Computed values

TPSS predicts that CsInTe2 in #40 (remark: doubtful: it includes the strain energy of another functional's geometry) has an enthalpy of formation of -0.7 eV/atom.
rVV10 gives C6H18Si2Te in #15 an enthalpy of formation of -0.2 eV/atom.
HSE06 gives Cu4Cd2Ge2SeSTe6 in #8 a calculated direct band gap of 0.830 eV.
rVV10 predicts that C7BrF4N in #33 (at 2 GPa) has an electron effective mass m* of 2.72 m₀.